Computed values

We ran r2SCAN+rVV10 on hydroxylated rutile SnO2(110), with 4.7 terminal OH and 4.7 bridging OH per nm², after replacing 4.7 OH per nm² by Cl (1.29 nm² supercell) (remark: sensitive to the slab's thickness) and found that its energy of the highest occupied electronic state in the slab's upper half, with the vacuum level at zero is -7.04 eV and its E_CBM − E_vac for the slab's top half is -6.01 eV.
When gaseous Au(CO) (name: carbonylgold) is calculated with ωB97M-V without VV10//ωB97X-D3(BJ), the permanent dipole moment is 1.04 D.
We ran HSE06-D3(BJ)//r2SCAN+rVV10 on the reaction Ru(EtCp)* + H2 → RuH* + EtCpH on amorphous Ta2O5 with 4.7 OH per nm², carrying the product of O-H* + Ru(EtCp)2 → O-Ru(EtCp)* + EtCpH (1.27 nm² cell) (remark: not checked against measurements; one patch of a glass that a learned potential made; the slab has a lower form) and found that its reaction energy from the separated reactants to the separated products, with the surface annealed is 3.93 eV.
We ran r2SCAN+rVV10 on the etch step (*O)2Si(CH3)2 + HF(g) → (*O)2SiF(CH3) + CH4(g) (HF replacing CH3) on amorphous SiO2 with 4.1 Si-CH3 per nm² (at the Si that starts bonded to O at 1.64, O at 1.65, C at 1.84 and C at 1.85 Å, whose 1.84 Å bond breaks, 1.45 nm² cell) (remark: this method missed its lab check on barriers; may include the release of crowding strain; one patch of a glass that a learned potential made; one site of one small amorphous model) and found that its activation barrier relative to the adsorbed reactants is 1.77 eV, its TS energy relative to isolated reactants is 1.34 eV and its ΔE‡_rev (adsorbed products → TS) is 3.76 eV.
When the dissociation of adsorbed Ru(PF3) into adsorbed Ru and adsorbed PF3 on the Ru(0001) surface at an initial oxygen coverage of 9.8 atoms/nm² (supercell area of 1.02 nm²) is calculated with harmonic transition-state theory on RPBE//rev-vdW-DF2 (remark: the layer rearranges into a higher form than its reference, and a lower one may exist; the barrier may be too high, as the path starts above the reactants' lowest state; the saddle has no imaginary mode on a rigid slab), the log10 of the reverse reaction rate per site in s⁻¹ at unit coverages and 300 °C is 3.3.
We ran r2SCAN on an O atom (neighbours Zn at 1.89 Å (which has 2 O), Zn at 1.97 Å (4 O), Zn at 2.00 Å (4 O), Zn at 2.12 Å (4 O); 3.31 Å from the defect) at an O vacancy (charge +1; the missing O was bonded to 4 Zn; nearest metals Zn at 1.7 Å, Zn at 1.9 Å, Zn at 2.1 Å, Zn at 2.5 Å and Zn at 3.4 Å) in amorphous ternary oxide containing gallium and zinc in a mole ratio of 1 to 5 (remark: a learned potential made the glass; this form is never the stable one in HSE06) and found that its atomic s spin population ρ_s in the PAW sphere is 0.004 electrons and its p-electron spin moment of the atom within its PAW sphere is 0.075 electrons.
We ran transition-state theory on r2SCAN+rVV10 on the reaction OH* + iPrOH → OiPr* + H2O (iPrOH = isopropanol) on amorphous Al2O3 with 7.2×10¹⁴ OH/cm² (1.11 nm² slab cell, gas phase at 10 Pa) (remark: this method missed its lab check on sticking probabilities; one patch of a glass that a learned potential made; the slab has a lower form) and found that its log10 of the net turnover frequency in s⁻¹ at 150 °C, neglecting competing reactions is 1.5, its log10 of the net turnover frequency in s⁻¹ at 250 °C, neglecting competing reactions is 1.6, its log10 of the net turnover frequency in s⁻¹ at 350 °C, neglecting competing reactions is 1.2 and its log10 of the net turnover frequency in s⁻¹ at 450 °C, neglecting competing reactions is 1.0.
We ran optB88-vdW//rev-vdW-DF2 on CHCHCCHC adsorbed on Ni(111) (remark: the same calculation in rev-vdW-DF2 missed its lab check) and found that its formation energy ΔE_f with respect to gaseous CH4 and H2 is 5.79 eV.
We ran r2SCAN on an O atom (bonded to 4 In; 3.05 Å from the defect) at interstitial H (charge -1; as H on metal; nearest metals Zn at 1.6 Å, Zn at 1.7 Å, In at 2.9 Å, In at 3.1 Å and Zn at 3.3 Å) in amorphous In-Ga-Zn oxide (In:Ga:Zn = 2:1:3) (remark: such values missed their lab check; a learned potential made the glass; usually not the lowest form at this charge) and found that its nuclear quadrupole coupling constant C_Q of ¹⁷O is -1.16 MHz and its EFG tensor asymmetry is 0.81.
When gaseous CoCl2(NH3)⁺ (quintet, cation of: amminedichlorocobalt) is calculated with ωB97X-D3(BJ), the zero point energy (ZPE) is 1.139 eV, the lowest harmonic frequency is 57 1/cm and the highest normal-mode frequency (harmonic) is 3557 1/cm.
When a surface Ga atom (bonded to 3 O, and to N of the adsorbate; 1.0 Å below the adsorbate-free surface's top heavy atom) beside reacted Ta(NMe2)5 (turned into C10H31N5Ta (with H from the slab, on Ga and O)) on a-InGaZnO4 with OH coverage of 6.9 nm⁻² (θ = 0.86 nm⁻²) is calculated with HSE06 ΔSCF on r2SCAN+rVV10 geometries (remark: its lab check passed, but had no case like this; one small patch, and a learned potential made the glass; the surface is metastable, as it has a lower form; other products may be lower), the Ga 2p3/2 chemical shift referenced to the substrate's own Ga 2p3/2 line is 0.34 eV.
When IrF on Ir(111) is calculated with rev-vdW-DF2, the shortest Ir_ads–Ir_surf distance is 2.45 angstrom and the d_Ir–F of the adsorbed species is 1.88 angstrom.
We ran r2SCAN+rVV10 on tricarbonyl(2,3-dimethylbutadiene)ruthenium adsorbed on a full inhibitor layer of aniline (bound by aniline → C6H6N* + ½ H2; 4.5 per nm²), less one molecule per cell, on bare TiN(100) (1.78 nm² cell) and found that its minimum interatomic distance between O of the adsorbed molecule and Ti of the substrate surface is 2.29 angstrom, its h(Ru) of the precursor above the uppermost heavy atom of the unperturbed layer is -0.7 angstrom and its net charge of the adsorbed molecule by Bader charge analysis is -0.09 e.
When L12 TiIr3 (Pm-3m) (J ∥ [001] on (110), single crystal, Fuchs-Sondheimer-type diffuse surfaces with p = 0) is calculated with r2SCAN + a Boltzmann size-effect model (remark: not checked against measurements; its bulk resistivity comes from a calculation that missed its lab check), the square-wire resistivity at 295 K and 5 nm linewidth is 30.6 μΩ-cm, the square-wire resistivity at 295 K and 10 nm linewidth is 21.5 μΩ-cm and the square-wire resistivity at 295 K and 20 nm linewidth is 16.9 μΩ-cm.
We ran r2SCAN+rVV10 on the reaction Hf(NMe2)4 → C8H23HfN4* + H* (by C-H scission; Hf(NMe2)4 = tetrakis(dimethylamido)hafnium) at a full inhibitor layer of (dimethylamino)trimethylsilane (bound by SiMe3(NMe2) → SiC5H14N* + ½ H2; 2.0 per nm²) on Mo (110), bare (surface cell area 1.54 nm²) (remark: not checked against measurements; the inhibitors move aside, over an unknown barrier) and found that its energy of the adsorbed products relative to the separated reactants is 0.09 eV.
When the reaction N-H* + HfCp2Me2 → N-Hf(C5H5)2Me* + CH4 (HfCp2Me2 = bis(cyclopentadienyl)dimethylhafnium) at a full inhibitor layer of acetic acid (bound by AcOH + NH2* → C2H3O2* + NH3; 4.3 per nm²) on amorphous Si3N4 with 4.3 NH2 and 4.3 NH per nm² (1.16 nm² cell) is calculated with r2SCAN+rVV10 (remark: not checked against measurements; from a constrained structure, not a true saddle; its edge-sharing tetrahedra may be unusually reactive; one patch of a glass that a learned potential made; the slab has a lower form), the E_TS relative to the separated reactants is 1.01 eV, the activation energy from the adsorbed state is 1.87 eV and the ΔE‡ shift of the TS level by the inhibitor (inhibited − uninhibited, best site on each) is 0.95 eV.
We ran r2SCAN on Ga/F co-substituted polar orthorhombic Hf0.5Zr0.5O2, Ga at 6.25% of the cation sublattice and F at 3.12% of the anion sublattice (mechanically free, single Hf15Zr15Ga2O62F2 SQS, monodomain, long axis as 1, polarization as 3, sign of P taken from the fluorite reference) (remark: not checked against measurements) and found that its elastic modulus C11 is 312 GPa, its elastic modulus C22 is 381 GPa, its elastic modulus C33 is 391 GPa, its elastic modulus C23 is 128 GPa, its elastic modulus C13 is 91 GPa and its elastic modulus C12 is 114 GPa.
We ran LDA on Cd-substituted polar orthorhombic Hf0.5Zr0.5O2 with Cd on 3.12% of cation sites and 1.56% of the O sites vacant to compensate it (zero external stress, random alloy modelled by one Zr16Hf15CdO63 SQS) (remark: not checked against measurements) and found that its B_VRH is 226 GPa and its Hill-averaged shear modulus is 106 GPa.
When the gas-phase ion-pair formation e⁻ + InCl3(py) → InCl3⁻ + pyridine⁺ + e⁻ (py: pyridine) is calculated with ωB97M-V//ωB97X-D3(BJ) (remark: not checked against measurements), the thermochemical threshold E_th(0 K) is 8.11 eV.
When the gas-phase reaction ZrCp2(OH)2 → ZrCp2(OH) + OH is calculated with a collision-limit estimate on CCSD(T)//PBE0-D3(BJ) (remark: not checked against measurements), the log10(k∞,max/s⁻¹) at 200 °C is -29.7, the log10(k∞,max/s⁻¹) at 300 °C is -21.3 and the log10(k∞,max/s⁻¹) at 400 °C is -15.4.
When lone Fe adatom on a suspended h-BN sheet, one layer thick, with a tetravacancy of one N and its three neighbours, its 6 edge atoms each saturated with one H is calculated with r2SCAN+rVV10 (remark: this method missed its lab check), the E_b at the lowest-energy site, relative to the free atom (positive = bound) is 0.55 eV, the energy of the transition state for crossing the sheet, with the free atom as zero is 0.19 eV, the most favourable site energy per Fe atom relative to bulk Fe is 4.33 eV, the saddle-point energy for Fe permeation through the sheet, relative to bulk Fe is 5.08 eV, the ΔE at the most stable site, relative to an adatom on the defect-free sheet is -0.16 eV and the transition-state energy for passing through the sheet, relative to an adatom on the pristine sheet is 0.59 eV.
We ran RPBE on rescaled PBEsol geometries on a free-standing [110] NW (diameter 0.66 nm) of CoAl (Pm-3m) (12-atom Al6Co6 repeat unit) and found that its largest local magnetic moment on any atom is 1.40 Bohr magnetons, its minimum local magnetic moment (negative if antiparallel to the largest) is -0.04 Bohr magnetons and its summed site magnetic moments Σm_i per 12-atom cell is 5.57 Bohr magnetons.
When the gas-phase reaction Rh(allyl)(CO)2 + NH3 → Rh(NH2)(CO)2 + propene is calculated with transition-state theory on PBE0-D3(BJ) (remark: not checked against measurements; the saddle lies below the separated products; the barrier from the reactants' complex may be much higher), the log10 of the pseudo-first-order rate constant in s⁻¹ at 100 Pa of co-reactant and 200 °C is -5.0, the log10 of the pseudo-first-order rate constant in s⁻¹ at 100 Pa of co-reactant and 300 °C is -3.7 and the log10 of the pseudo-first-order rate constant in s⁻¹ at 100 Pa of co-reactant and 400 °C is -2.8.
When CH2OH* → HCHO* + H* on the Si-terminated NbSi2(10-12) surface is calculated with r2SCAN+rVV10//rev-vdW-DF2 (remark: not checked against measurements; the surface itself rearranges), the ΔE_rxn (species adsorbed separately) is -0.69 eV.
We ran ωB97X-D3(BJ) on gaseous SiI3 (name: triiodosilyl radical) and found that its Si Hirshfeld charge is 0.14 e, its net charge on each I atom from Hirshfeld population analysis is -0.04 e, its Si Hirshfeld spin population is 0.56 and its Hirshfeld spin population on each I atom is 0.15.
We ran HSE06-D3(BJ)//r2SCAN+rVV10 on the etch reaction NiCl2(s) + iPrOH(g) → NiCl(OiPr)(g) + HCl(g) of bulk solid phase of NiCl2 (R-3m) (remark: only r2SCAN+rVV10 has a lab check's verdict) and found that its energy of the overall reaction per atom removed is 3.23 eV.
When H interstitial inside the layer of free-standing monolayer 2H-WSe2 is calculated with r2SCAN+rVV10+SOC (remark: such values missed their lab check), the trap level E_t − E_v (+/0) is 0.83 eV, the donor ionization energy (+/0) is 0.58 eV, the defect level ε(+1/0) with respect to the vacuum level is -4.25 eV, the acceptor ionization energy (0/-) is 1.65 eV, the trap depth E_c − E_t (0/-) is -0.24 eV and the defect level ε(0/-1) with respect to the vacuum level is -3.44 eV.
We ran scalar-relativistic LDA on a neutral Rh atom interacting with a neutral Ta atom in vacuum (lowest-energy state found, with respect to the isolated atoms) (remark: not checked against measurements) and found that its interaction potential at an internuclear distance of 0.8 Å is 628.6 eV, its interaction potential at an internuclear distance of 0.9 Å is 366.0 eV and its interaction potential at an internuclear distance of 1 Å is 215.6 eV.
We ran r2SCAN+rVV10 on HNMe2 adsorbed on amorphous Si2N2O with 1.7 NH2, 3.4 OH and 3.4 NH per nm² (adsorbed without dissociation, 0.85/nm²) (remark: one small patch, and a learned potential made the glass; the surface is metastable, as it has a lower form) and found that its smallest H-acceptor separation among surface-donated O-H···N hydrogen bonds is 1.52 angstrom and its largest change in C-N bond length on adsorption is 0.010 angstrom.
We ran ωB97M-V//ωB97X-D3(BJ) on the gas-phase dissociative ionization e⁻ + Si(allyl)Cl3 → Si(allyl)Cl2⁺ + Cl + 2 e⁻ (remark: not checked against measurements) and found that its thermochemical threshold E_th(0 K) is 11.72 eV.
We ran r2SCAN-D4//ωB97X-D3(BJ) on gaseous MeC≡CMe (name: 2-butyne) (remark: this method's mean absolute error is over its lab check's limit) and found that its VIE is 9.32 eV.
When the reaction Ti(N(CH3)2)4* → Ti(CH3NCH2)(N(CH3)2)3* + H* on Si-terminated C54-TiSi2(111) is calculated with rev-vdW-DF2 (remark: this method puts whole depositions too far uphill), the ΔE_rxn (species adsorbed separately) is 0.30 eV.